Computed values

[r²SCAN+rVV10] Cu (111), bare, trimethoxy(propyl)silane adsorbed, slab cell with a surface area of 1.48 nm²: closest approach of the molecule's O to any surface Cu atom = 2.24 angstrom, net Bader charge on the adsorbed molecule = -0.04 e